WMoS2O2, sheet by revPBE → VBM depth below vacuum 5.4 eV
Li2 N2 Sn1(11-20) surface (space group #164), 8.1 Å thin film by PBEsol → electron affinity 3.7 eV
Fe1 Ni1 Si4(11-20) surface (space group #166), 5.7 Å thin film by PBEsol (remark: doubtful) → electron work function 4.9 eV
LaY (space group P-6m2) by PBEsol → volume 33 Å^3/atom
MgAl (space group R-3m), In substituting for Al, 1 in 16 by optB88-vdW (remark: doubtful: it includes the strain energy of another functional's geometry) → substitutional energy 0.0 eV
ordered Mg0.5Cd0.5Se(11-20) surface (space group #166), 7.9 Å thin film by PBE (remark: doubtful: it includes the strain energy of another functional's geometry) → surface formation energy 0.5 J/m2
KZnF3 fluoroperovskite, Zn-site Cd, 1/8 substitution by HSE03 → calculated largest energy gap near the Fermi level 5.617 eV, calculated HOMO-LUMO energy gap ΔEHL 5.617 eV
Mo1 Ta6(0 0 1) surface (space group #12), 21.7 Å thin film by PBEsol → density of states within about 0.2 eV of the Fermi energy 1.091 states/eV per atom
PtCu (space group P-6m2), (11-20) surface, 5.5 Å film by PBE (remark: doubtful) → density of states within about 0.2 eV of the Fermi energy 0.749 states/eV per atom
In1 Mg2 Sn1 (space group #65) by PET-OMat-S (machine-learned potential) → Hill shear modulus 11.46 GPa, Hill-averaged Young's modulus 31.59 GPa, highest Gamma-point phonon wavenumber of the calculated cell 204.3 1/cm, mixing enthalpy with respect to Cmmm In3Sn and Cmmm Mg3Sn -67.88 meV atom⁻¹
LiCu2P2 (space group I4/mmm), S substituting for P, 25% S by AM05 → density of states within about 0.4 eV of the Fermi energy 0.214 states/eV per atom
orthorhombic ZrRuP(0 1 0) surface, 5.8 Å thin film by PET-OMat-S (machine-learned potential) → surface formation energy 2.2 J/m2